{"formula": "Ta3WB4", "sg": "Pm", "xc": "r²SCAN", "elastic constant (C11) [GPa]": 591, "elastic constant (C12) [GPa]": 173, "elastic constant (C13) [GPa]": 173, "elastic constant (C22) [GPa]": 579, "elastic constant (C23) [GPa]": 199, "elastic constant (C33) [GPa]": 576}
{"formula": "DyRh2B2C", "sg": "I4/mmm", "xc": "r²SCAN", "elastic constant (C11) [GPa]": 294, "elastic constant (C12) [GPa]": 184, "elastic constant (C13) [GPa]": 170, "elastic constant (C33) [GPa]": 310, "elastic constant (C44) [GPa]": 26.4, "elastic constant (C66) [GPa]": 151}
{"formula": "TiRh5Zn2", "sg": "I4/mmm", "xc": "r²SCAN", "elastic constant (C11) [GPa]": 337, "elastic constant (C12) [GPa]": 145, "elastic constant (C13) [GPa]": 184, "elastic constant (C33) [GPa]": 274, "elastic constant (C44) [GPa]": 140, "elastic constant (C66) [GPa]": 127}
{"formula": "MnPtZn", "sg": "Imm2", "xc": "r²SCAN", "elastic constant (C44) [GPa]": 84.2, "elastic constant (C55) [GPa]": 34.5, "elastic constant (C66) [GPa]": 92.2}